DFT results

* wurtzite-phase Al<sub>0.67</sub>Sc<sub>0.33</sub>N(0001) layer between two platinum (111) contacts held at the same potential, 8 cation planes thick, ordered alloy with zigzag chains of the rarer cation, fcc Pt strained to fit the film, abrupt single-domain model, with 2/3 N added for each outermost cation at its top interface, polarized toward the top interface: r²SCAN+rVV10 (remark: not checked against measurements; includes any change in the interface's reconstruction) energy change from the stoichiometric interface (relative to N2 at 0 K, uncorrected) 0.53 eV per N added
* a shorted capacitor of wurtzite Al0.67Sc0.33N (0001) between Ti-ended TiN(111) electrodes, 8 cation planes thick, ordered alloy with zigzag chains of the rarer cation, rock-salt TiN strained to fit the film, abrupt single-domain model, with 1 N added for each outermost cation at its top interface, polarized away from the top interface: RPBE on r²SCAN+rVV10 geometries (remark: not checked against measurements; the electrode is strained by up to 5.6%; an electrode reconstructed; includes any change in the interface's reconstruction) energy change from the stoichiometric interface (relative to N2 at 0 K, uncorrected) -0.71 eV per N added
* wurtzite-phase Al<sub>0.67</sub>Sc<sub>0.33</sub>N(0001) layer between two aluminum (111) contacts held at the same potential, 8 cation planes thick, ordered alloy with zigzag chains of the rarer cation, fcc Al strained to fit the film, abrupt single-domain model, with 1 N added for each outermost cation at its top interface, polarized toward the top interface: RPBE on r²SCAN+rVV10 geometries (remark: not checked against measurements; an electrode reconstructed; an electrode reconstructed in the reference capacitor; includes any change in the interface's reconstruction) energy change from the stoichiometric interface (relative to N2 at 0 K, uncorrected) -1.73 eV per N added